DFT results

## YScSe₃ (R3c)
r2SCAN results
E_f: -2.0 eV atom⁻¹

## Ra₂Pa₂O₇ (Fd-3m)
r2SCAN, for its lowest face results
surface formation energy per unit area: 1.10 J/m2
ionisation energy (IE) for this crystal face: 2.99 eV

## rutile SnO2 (P42/mnm)
HSE06 results
theoretical direct gap E_g^dir: 2.93 eV
crystallographic density D_x: 6.94 g/cm3
measured: band gap = 3.5 eV (approximate), density = 7 g/cm³ (cassiterite, synthetic)

## Mn3GaGe4 (P-4n2)
r2SCAN results
remark: the magnetic order is undecided
net magnetic moment μ: 0.0 Bohr magnetons per atom

## La₃Ir₂Cu(001) slab (Pnma)
r2SCAN results
remark: on (001), C next to La, H to Ir and La
CH₄ dissociation barrier relative to the adsorbed molecule at the r2SCAN level: 0.98 eV
r2SCAN activation energy for CH₄ dissociation from the gas phase: 0.84 eV
r2SCAN transition-state energy for CH₄ dissociation: 0.84 eV

## YV₃₁C₃₂ (Pm-3m)
r2SCAN results
E_f: -0.5 eV atom⁻¹

## ZrV₁₇B₃₆(10-10) slab (P6/mmm)
PBEsol results
specific surface energy: 3.4 J/m2

## monoclinic TaS3 (P21/m)
r2SCAN+rVV10 results
crystallographic density D_x: 6.14 g/cm3
ΔE vs. competing phases: -58 meV atom⁻¹
cohesive energy E_c: 5.36 eV atom⁻¹
electronic DOS g(E_F): 0.10 per eV per atom
measured: density = 6.2 g/cm³ (monoclinic, X-ray diffraction)

## K3BiO (C2/m), (001) surface
r2SCAN+rVV10 results
valence band maximum below the vacuum level: 2.3 eV

## Ca₃MoO₆ (R3)
r2SCAN results
remark: without LO-TO splitting
highest optical phonon frequency at Γ: 774 cm⁻¹

## Au₃TaSe₄ (P-43m)
r2SCAN+rVV10 results
shear modulus: 16 GPa
modulus of elasticity in tension: 42 GPa

## NiTi₂Mo₇S₁₈(001) slab (Cm)
RPBE results
H adsorption energy (RPBE): -0.05 eV
OH adsorption energy (RPBE): 0.17 eV
H adsorption energy minus OH adsorption energy (RPBE): -0.23 eV

## Zr₈CTe₆ (C2/m), non-spin-polarized
r2SCAN results
volume: 26 Å^3/atom

## Ti2WMoC4 (P63mc)
r2SCAN results
E_f: -0.6 eV atom⁻¹

## BaAuC₈ (Pmmm)
r2SCAN+rVV10 results
volume: 13 Å^3/atom

## Ag2BiF5 (Pnma)
HSE06 results
volume: 16 Å^3/atom

## Ag2MgSeI2 (Cmc21)
r2SCAN results
crystallographic density D_x: 4.90 g/cm3
cohesive energy E_c: 2.73 eV atom⁻¹

## Os₃Si₄P₃(332) slab (Im-3m)
r2SCAN results
specific surface energy: 1.7 J/m2

## ScZrNi₆ (P-6m2)
r2SCAN results
bulk modulus B: 172 GPa

## BaLa3Sb3 (R3c)
r2SCAN results
volume: 35 Å^3/atom

## LuAgCu₃In₃Si₄S₁₆ (P-4)
r2SCAN results
bulk modulus B: 43 GPa

## alpha-GaO(OH) (Pnma)
HSE06+D3 results
net magnetic moment μ: 0.0 Bohr magnetons per atom

## Cs2Hf4Ta2N9 (C2/m), (001) surface
r2SCAN+rVV10 results
specific surface energy: 0.1 J/m2

## Ni₇Rh₂O₁₀ (P-1)
r2SCAN+U results
largest site-resolved magnetic moment: 1.67 μB
saturation magnetisation μ_0M_s: 0.13 T
energy of the lowest non-ferromagnetic order relative to the ferromagnetic state: -70 meV per magnetic atom